Calculated properties

SCAN predicts that ordered Sn₀.₅Ge₀.₂Si₀.₃ (space group Imm2) has an electronic DOS in a window of about ±0.2 eV centered on the Fermi energy of 0.090 states/eV per atom. GGA-PBEsol gives BeRb₂O₂ (space group I4/mmm) an E_f of -1.75 eV per atom. r2SCAN meta-GGA predicts that ordered Sr₀.₂₅Ca₀.₇₅Te₀.₅S₀.₅ (space group Cmmm) (+0.75% biaxial strain in the (001) plane) has a lattice parameter along the a axis of 8.731 Å, a lattice constant b of 12.53 Å, a cell length c of 4.315 Å, a ρ of 3.710 g/cm³, a mean nearest-neighbour distance of 3.058 Å and a minimum first-shell coordination distance d_min of Sr of 3.116 Å. GW (G0W0 from PBEsol) gives SnBi₂ZnO₆ (space group R3) a computed min. direct gap of 4.325 eV.